DFT results

Bi2Ni9S8 in P4/mmm, No. 123 by DFT (r2SCAN) => average volume per atom 15.1 Å3/atom